Simulation summary

gaseous GaH2I, name: dihydridoiodogallium by ωB97M-V//ωB97X-D3(BJ) -> I 5p AO contribution to the ionized MO (vertical ionization) 91 %, H 1s AO contribution to the ionized MO (vertical ionization) 9 %, hole-orbital RMS radius (vertical ionisation) 1.7 angstrom
Ni-terminated (100) surface of δ-phase Ni$_2$Si with adsorbed N atoms (lattice axes b < a < c), surface cell area 1.05 nm² by rev-vdW-DF2 (remark: the surface itself rearranges; at best metastable in rev-vdW-DF2; may be far too high, as forms that rebuild the surface were set aside) -> work function Φ at 11.5 nm⁻² 6.25 eV, mean net charge per adsorbate from Bader analysis, coverage 11.5 per nm² -1.45 e
wurtzite AlN (P63mc), Cl on N's site, neutral, Cl relaxed off the site, averaged over directions by PBEsol (partly with r2SCAN force constants) + T-matrix and Boltzmann transport (remark: the same calculation in r2SCAN missed its lab check; the change in the bonds probably reaches beyond the atoms calculated; rough, as it's largely extrapolated to long waves) -> k$_L$ (300 K, defect conc. 1e21 cm⁻³) 23.3 W m-1 K-1
copper (Cu) (Fm$\bar{3}$m), tensile loading in the [221] direction, uniaxial stress state by PBEsol (remark: the same calculation in r2SCAN missed its lab check) -> ideal tensile strength (first maximum of the true stress) 7.12 GPa
clean α-Al$_2$O$_3$(0001), Al atom (in CH3Al; bonded to C, and to 3 O of the surface) of reacted AlMe3 (split into CH3Al (on O) and 2 × CH3 (on Al)), coverage 0.73 × 10¹⁴ cm⁻² by r2SCAN ΔSCF on r2SCAN+rVV10 geometries (remark: not checked against measurements; other products may be lower) -> binding-energy shift ΔE$_B$ of the Al 2p3/2 level relative to Al with 3 C neighbors in gaseous Me3Al -0.47 eV, initial-state part of the Al 2p3/2 shift (relative to Al bonded to 3 C in gaseous AlMe3) 0.56 eV, final-state (screening) part of the Al 2p3/2 shift (relative to Al bonded to 3 C in gaseous AlMe3) -1.03 eV
CH$_3$CH$_2$CH$_2$CH$_3$* dissociation to CH$_3$CH$_2$CH$_2$CH$_2$* + H* on the Al$_3$Sc(111) surface exposing both Al and Sc by harmonic transition-state theory on r2SCAN+rVV10//rev-vdW-DF2 (remark: the same calculation in rev-vdW-DF2 missed its lab check on barriers) -> log10 k$_{fwd}$ (s⁻¹) at 200 °C -0.1, log10 k$_{fwd}$ (s⁻¹) at 300 °C 2.0, log10 k$_{fwd}$ (s⁻¹) at 400 °C 3.5, lg(k$_{rev}$/s⁻¹) at 300 °C, site-normalised, unit coverages 2.0, log10 of the reaction probability per incident gas molecule at 300 °C -10.2
Si$_{0.5}$Ge$_{0.5}$(100)(2×1) with one H per dimer atom, etch step (*Ge)2Ge(OH)2 + H2O(g) → (*Ge)Ge(OH)3 + *GeH (H2O breaking the Ge-Ge back bond; once the site has reacted with 1 H2O), 1.22 nm² surface cell by RPBE//r2SCAN+rVV10 (remark: r2SCAN+rVV10 missed its lab check on barriers; one random arrangement of the alloy) -> forward activation barrier starting from the adsorbed reactant 1.54 eV, TS energy relative to separated reactants 1.36 eV, backward reaction barrier 0.75 eV
IGZO (InGaZnO$_4$) (P2/m), H–vacancy defect pair (H$_{i}$–V$_{Zn}$), Ga and Zn ordered in rows, charge -1, Cs symmetry, atom: the defect's H, with 1 O as neighbours by r²SCAN -> H...O separation to the closest acceptor toward which the O-H bond is directed 2.31 angstrom, donor–acceptor distance d(O···O) for the closest acceptor faced by O–H 2.96 angstrom, O–H···O bond angle for the closest acceptor that O–H points towards 123 degrees
polar orthorhombic (Pca21) HfO$_2$, monodomain (111) film at a biaxial strain of -3%, Voigt axes set with 1 on the long axis and 3 on the polarization vector counted from the fluorite structure by r²SCAN (remark: not checked against measurements) -> clamped-film piezoelectric coefficient d$_{33}$,f along the film normal -3.32 pm/V
amorphous Si$_3$N$_4$ with 4.3×10¹⁴ cm⁻² NH$_2$ and 4.3×10¹⁴ cm⁻² NH, reaction N-H* + Mo(NMe2)4 → N-Mo(NMe2)3* + HNMe2 (Mo(NMe2)4 = tetrakis(dimethylamido)molybdenum) at a full inhibitor layer of acetic acid (bound by AcOH + NH2* → C2H3O2* + NH3; 4.3 per nm²), 1.16 nm² supercell by r2SCAN+rVV10 (remark: one patch of a glass that a learned potential made; the slab has a lower form) -> Bader atomic charge of the H atom taking part in the reaction, at the transition state 0.51 e, Bader atomic charge of the Mo atom taking part in the reaction, at the transition state 1.97 e
CH on Ir(111) with 5.8 preadsorbed O atoms per nm², surface cell area 1.03 nm² by r2SCAN+rVV10//rev-vdW-DF2 (remark: the same calculation in rev-vdW-DF2 missed its lab check on clean surfaces) -> formation energy w.r.t. CH$_4$(g) + H$_2$(g) 0.89 eV, adsorption energy difference from the bare surface (positive if weaker) 0.48 eV
silver (Ag) (Fm$\bar{3}$m), substitutional Ir dopant by LAK + defect scattering theory (remark: spin-orbit coupling would change it) -> specific residual resistivity (dilute limit) 3.86 μΩ cm per at.%